Calculated properties

## ErPdAs [Pnma]
r2SCAN results
interband part of Im ε(ω) at a photon energy of 0.5 eV: 7.2
interband part of Im ε(ω) at a photon energy of 0.75 eV: 5.5
interband part of Im ε(ω) at a photon energy of 1 eV: 13
interband part of Im ε(ω) at a photon energy of 1.25 eV: 12
interband part of Im ε(ω) at a photon energy of 1.5 eV: 12
interband part of Im ε(ω) at a photon energy of 2 eV: 18

## SrCu5Au7 [Imm2]
r2SCAN results
interband part of Im ε(ω) at a photon energy of 0.5 eV: 125
interband part of Im ε(ω) at a photon energy of 0.75 eV: 78
interband part of Im ε(ω) at a photon energy of 1 eV: 48
interband part of Im ε(ω) at a photon energy of 1.25 eV: 25
interband part of Im ε(ω) at a photon energy of 1.5 eV: 15
interband part of Im ε(ω) at a photon energy of 2 eV: 11

## La3Zn3Ge2 [Cmcm]
r2SCAN results
interband part of Im ε(ω) at a photon energy of 3 eV: 12
interband part of Im ε(ω) at a photon energy of 5 eV: 8.5

## RhAuBi2 [P-3m1]
r2SCAN results
interband part of Im ε(ω) at a photon energy of 0.5 eV: 44
interband part of Im ε(ω) at a photon energy of 0.75 eV: 40
interband part of Im ε(ω) at a photon energy of 1 eV: 37
interband part of Im ε(ω) at a photon energy of 1.25 eV: 30
interband part of Im ε(ω) at a photon energy of 1.5 eV: 33
interband part of Im ε(ω) at a photon energy of 2 eV: 25

## Mo3CoB3 [Cmcm]
r2SCAN results
interband part of Im ε(ω) at a photon energy of 3 eV: 18
interband part of Im ε(ω) at a photon energy of 5 eV: 14

## Y2PdGe3 [Pmm2]
r2SCAN results
interband part of Im ε(ω) at a photon energy of 0.5 eV: 29
interband part of Im ε(ω) at a photon energy of 0.75 eV: 39
interband part of Im ε(ω) at a photon energy of 1 eV: 24
interband part of Im ε(ω) at a photon energy of 1.25 eV: 22
interband part of Im ε(ω) at a photon energy of 1.5 eV: 24
interband part of Im ε(ω) at a photon energy of 2 eV: 19

## Pu2Os3Si [R-3m]
r2SCAN results
interband part of Im ε(ω) at a photon energy of 0.5 eV: 107
interband part of Im ε(ω) at a photon energy of 0.75 eV: 65
interband part of Im ε(ω) at a photon energy of 1 eV: 50
interband part of Im ε(ω) at a photon energy of 1.25 eV: 50
interband part of Im ε(ω) at a photon energy of 1.5 eV: 41
interband part of Im ε(ω) at a photon energy of 2 eV: 28

## BaRhSi2 [Cmcm]
r2SCAN results
interband part of Im ε(ω) at a photon energy of 3 eV: 9.1
interband part of Im ε(ω) at a photon energy of 5 eV: 6.9

## AlIrO4 [Cmmm]
r2SCAN results
interband part of Im ε(ω) at a photon energy of 3 eV: 4.1
interband part of Im ε(ω) at a photon energy of 5 eV: 1.8

## CaSnB [P-6m2]
r2SCAN results
interband part of Im ε(ω) at a photon energy of 0.5 eV: 0.00
interband part of Im ε(ω) at a photon energy of 0.75 eV: 0.01
interband part of Im ε(ω) at a photon energy of 1 eV: 1.4
interband part of Im ε(ω) at a photon energy of 1.25 eV: 11
interband part of Im ε(ω) at a photon energy of 1.5 eV: 6.8
interband part of Im ε(ω) at a photon energy of 2 eV: 4.7

## Hf4C2Bi [R-3m]
r2SCAN results
interband part of Im ε(ω) at a photon energy of 0.5 eV: 68
interband part of Im ε(ω) at a photon energy of 0.75 eV: 39
interband part of Im ε(ω) at a photon energy of 1 eV: 45
interband part of Im ε(ω) at a photon energy of 1.25 eV: 36
interband part of Im ε(ω) at a photon energy of 1.5 eV: 25
interband part of Im ε(ω) at a photon energy of 2 eV: 13

## Ti4InC2Se [P-6m2]
r2SCAN results
interband part of Im ε(ω) at a photon energy of 0.5 eV: 52
interband part of Im ε(ω) at a photon energy of 0.75 eV: 48
interband part of Im ε(ω) at a photon energy of 1 eV: 34
interband part of Im ε(ω) at a photon energy of 1.25 eV: 28
interband part of Im ε(ω) at a photon energy of 1.5 eV: 19
interband part of Im ε(ω) at a photon energy of 2 eV: 19